DFT results

compound  case  functional  remark  TS energy shift, covered minus clean surface, gas-referenced [eV]
CH3OH* → CH3* + OH* on CH2CHCH2-precovered Ru(0001) (2.9 CH2CHCH2/nm²)  lateral cell area: 1.02 nm²  rev-vdW-DF2  this method missed its lab check on clean surfaces' barriers; the program warned about an electronic state; a lower path, on which other bonds change too, may exist; it binds differently on the clean surface  0.14